Computed values

interstitial O near the interface of HfO2 on Ge(001), 1.1 Å into the Ge from interface 1, the upper (001) face of Ge against HfO2, bonded to 2 Ge at charge +2, bonded to 1 Ge + 1 Hf at charge -2 by hybrid DFT (HSE06) (remark: one site in one model; shallow levels aren't counted; includes a wider rearrangement of the stack) => stable charge with the Fermi level at the VBM of Ge 2 e, stable charge with the Fermi level at the CBM of Ge 0.00 e